{"formula": "sphalerite-type CdTe", "case": "tellurium antisite on the cadmium site, charge state 0", "xc": "r2SCAN", "remark": "such values missed their lab check, which had only other elements", "initial-state chemical shift of the tellurium 3d binding energy for one atom 0.5 Å from the centre of the defect, referenced to the perfect lattice [eV]": 0.72, "initial-state EB(defective) − EB(pristine) for Te 3d, averaged over 3 atoms 3.0 Å from the defect center [eV]": 0.26, "initial-state chemical shift of the tellurium 3d binding energy for one atom 3.3 Å from the centre of the defect, referenced to the perfect lattice [eV]": -0.64, "initial-state EB(defective) − EB(pristine) for Cd 3d, averaged over 3 atoms 4.4 Å from the defect center [eV]": 0.01, "initial-state EB(defective) − EB(pristine) for Cd 3d, averaged over 2 atoms 4.7 Å from the defect center [eV]": 0.07, "initial-state EB(defective) − EB(pristine) for Te 3d, averaged over 3 atoms 5.0 Å from the defect center [eV]": 0.04}